[r²SCAN] GaB2As3 in No. 44, (100) surface plane, film thickness 7.2 Å: mean distance to the nearest neighbour = 2.109 Å, distance between the film's outermost nuclei = 5.933 Å, shortest distance between two atoms = 2.027 Å
[GGA-PBE] HfNb2C3 in No. 12, (100) surface plane, film thickness 9.6 Å: mean distance to the nearest neighbour = 2.185 Å, distance between the film's outermost nuclei = 7.896 Å, shortest distance between two atoms = 2.109 Å
[GGA-PBEsol] magnesium metavanadate in No. 12, (110) surface plane, film thickness 6.5 Å: mean distance to the nearest neighbour = 1.714 Å, distance between the film's outermost nuclei = 5.145 Å, shortest distance between two atoms = 1.634 Å
[GGA-PBEsol] cuprous oxide in No. 224, (111) surface plane, film thickness 7.3 Å: mean distance to the nearest neighbour = 1.830 Å, distance between the film's outermost nuclei = 6.185 Å, shortest distance between two atoms = 1.813 Å
[GGA-PBE] Ga2AlSbAs2 in No. 44, (010) surface plane, film thickness 6.3 Å: mean distance to the nearest neighbour = 2.525 Å, distance between the film's outermost nuclei = 4.618 Å, shortest distance between two atoms = 2.496 Å
[PBE+D3(BJ)] TaSnS4 in No. 10, free-standing 2D crystal, number of layers: 2: mean distance to the nearest neighbour = 2.485 Å, height between the outermost atoms = 8.578 Å, mean spacing of the layers = 5.670 Å
[GGA-PBEsol] CoNi2Si6 in No. 71, (100) surface plane, film thickness 3.8 Å: mean distance to the nearest neighbour = 2.287 Å, distance between the film's outermost nuclei = 2.062 Å, shortest distance between two atoms = 2.282 Å
[GGA-PBE] HfWTe8 in No. 89, (110) surface plane, film thickness 9.3 Å: mean distance to the nearest neighbour = 2.817 Å, distance between the film's outermost nuclei = 8.550 Å, shortest distance between two atoms = 2.756 Å
[GGA-PBE] ordered In0.2Ga0.4Al0.4As in No. 8, (010) surface plane, film thickness 8.2 Å: mean distance to the nearest neighbour = 2.488 Å, distance between the film's outermost nuclei = 6.931 Å, shortest distance between two atoms = 2.452 Å
[r²SCAN] S phase (MgCuAl2), (001) surface plane, film thickness 10.6 Å: mean distance to the nearest neighbour = 2.518 Å, distance between the film's outermost nuclei = 9.663 Å, shortest distance between two atoms = 2.452 Å
[GGA-PBE] K2TlIn in F-43m, (110) surface, 11.6 Å film: mean distance to the nearest neighbour = 3.215 Å, distance between the film's outermost nuclei = 14.01 Å, shortest distance between two atoms = 2.928 Å
[GGA-PBEsol] ordered Ga0.5Al0.5As in No. 26, (010) surface plane, film thickness 13.8 Å: mean distance to the nearest neighbour = 2.438 Å, distance between the film's outermost nuclei = 12.11 Å, shortest distance between two atoms = 2.375 Å
[GGA-PBEsol] dicobalt boride in No. 140, (101) surface plane, film thickness 7.9 Å: mean distance to the nearest neighbour = 2.050 Å, distance between the film's outermost nuclei = 6.721 Å, shortest distance between two atoms = 2.012 Å
[GGA-PBEsol] orthorhombic palladium monosilicide, (001) surface plane, film thickness 12.2 Å: mean distance to the nearest neighbour = 2.420 Å, distance between the film's outermost nuclei = 10.98 Å, shortest distance between two atoms = 2.405 Å
[PBE+D3(BJ)] ordered In0.5Ga0.5Se in No. 6, free-standing 2D crystal, number of layers: 2: mean distance to the nearest neighbour = 2.514 Å, height between the outermost atoms = 13.32 Å, mean spacing of the layers = 8.167 Å
[r²SCAN] vacancy-ordered double perovskite cesium hexabromoplatinate, (110) surface plane, film thickness 7.8 Å: mean distance to the nearest neighbour = 2.757 Å, distance between the film's outermost nuclei = 7.167 Å, shortest distance between two atoms = 2.480 Å